## Pb(111) on TaC(001) (rock salt structure)
r2SCAN+rVV10 results
work of separation: 1.05 J m⁻²
work of adhesion (capped at twice the metal surface energy): 0.93 J m⁻²
θc: 0 degrees
equilibrium interfacial distance d0: 2.80 Å

## cubic Ca(100)/cubic NbRuSb(100)
r2SCAN+rVV10 with HSE06 band edges results
remark: this method failed a lab check: a barrier's change between two metals on one substrate
electron injection barrier: 0.27 eV
hole injection barrier: 0.72 eV

## LiYF4(112) with a Pt(001) overlayer
r2SCAN+rVV10 with HSE06 band edges results
electron injection barrier: 5.11 eV

## orthorhombic CuSbS2(001) covered by tetragonal Mo2B(001)
r2SCAN+rVV10 results
smallest cross-interface atomic separation: 2.38 Å
interface dipole Δ: -0.01 eV

## Al2O3–Co3In interface
r2SCAN results
remark: a learned potential made the glass; this method failed a lab check: effective work function on HfO₂
effective workfunction Φ_eff: 4.150 eV

## amorphous La0.8Be0.2O1.4 on GaN
r2SCAN with hybrid band edges results
remark: a learned potential made the glass
Ev(semiconductor) - Ev(insulator): 0.441 eV

## orthorhombic CaSnO3(100) deposited on cubic Gd2O3(110)
r2SCAN+rVV10 with HSE06 band edges results
remark: 4f levels left out
Ev(film) - Ev(substrate): -1.49 eV
Ec(film) - Ec(substrate): -2.67 eV

## PdSi(111) with a W(110) overlayer
r2SCAN+rVV10 results
remark: this method failed its lab check
work of separation: 4.26 J m⁻²
work of adhesion (capped at twice the metal surface energy): 4.26 J m⁻²
θc: 85 degrees

## Mo0.25W0.75S2/WTeSe vdW heterojunction
r2SCAN+rVV10 with HSE06 band edges results
Ec(top layer) - Ec(bottom layer): -0.013 eV

## layered boron nitride-type BN(0001) with a Sn(100) overlayer
r2SCAN+rVV10 results
equilibrium interfacial distance d0: 3.73 Å

## monoclinic TiO(001) covered by hexagonal TiSe(10-10)
r2SCAN+rVV10 results
work of separation: 1.28 J m⁻²
smallest cross-interface atomic separation: 2.02 Å
contact potential difference (CPD): 1.12 eV

## Au2Pb/ZnO(0001) contact
r2SCAN with HSE06 band edges results
remark: this method failed its lab check
electron injection barrier: -0.03 eV
hole injection barrier: 2.53 eV

## orthorhombic Cu3Al(001) covered by monoclinic Cu6Sn5(110)
r2SCAN+rVV10 results
work of separation: 2.52 J m⁻²
smallest cross-interface atomic separation: 2.36 Å
contact potential difference (CPD): -0.48 eV

## Pnma LaInO3(110) on R-3m GeSb2Te4(0001)
r2SCAN+rVV10 results
work of separation: 0.30 J m⁻²
smallest cross-interface atomic separation: 3.09 Å
interface dipole Δ: -0.33 eV

## SiO2–Fe3Al interface
r2SCAN with HSE06 band edges results
remark: a learned potential made the glass; doubtful
hole injection barrier: 5.304 eV

## cubic CdS(110) covered by cubic Mo3Al2C(110)
r2SCAN+rVV10 results
remark: this method failed a lab check: work of separation
work of separation: 1.60 J m⁻²

## SrGeO3/Sr0.5Pb0.5GeO3 on Sr0.5Pb0.5GeO3(001)
a dielectric-dependent hybrid+SOC results
Ev(first layer) - Ev(second layer): -0.841 eV
theoretical bandgap of the first layer: 2.461 eV
theoretical bandgap of the second layer: 1.280 eV

## cubic CoAl(111)/tetragonal CaGeN2(110)
r2SCAN+rVV10 with HSE06 band edges results
remark: this method failed a lab check: a barrier's change between two metals on one substrate
electron injection barrier: 2.31 eV
hole injection barrier: 1.70 eV

## Nb6C5/diamond(110) contact
r2SCAN with HSE06 band edges results
remark: this method failed its lab check
electron injection barrier: 4.31 eV
hole injection barrier: 0.98 eV

## P-6m2 GaSe(0001) on Fm-3m CdF2(111)
r2SCAN+rVV10 results
work of separation: 0.48 J m⁻²
smallest cross-interface atomic separation: 3.09 Å
interface dipole Δ: -0.85 eV

## tetragonal CdZnTe2(100) [zincblende (110)] covered by cubic LiZn(100)
r2SCAN+rVV10 results
smallest cross-interface atomic separation: 2.57 Å
interface dipole Δ: -0.84 eV

## In0.8125Ga0.1875P/In0.5625Al0.4375As on InP(001)
HSE06+SOC results
Ec(second layer) - Ec(first layer): 0.078 eV
Ev(first layer) - Ev(second layer): -0.153 eV
theoretical bandgap of the first layer: 1.368 eV
theoretical bandgap of the second layer: 1.293 eV

## rhombohedral LaAlO3(01-12) covered by orthorhombic PtSi(100)
r2SCAN+rVV10 results
smallest cross-interface atomic separation: 1.61 Å

## tetragonal InGaAs2(112) [zincblende (110)] deposited on tetragonal BaSrTi2O6(100) [perovskite (110)]
r2SCAN+rVV10 with HSE06 band edges results
Ev(film) - Ev(substrate): 3.12 eV
Ec(film) - Ec(substrate): 0.37 eV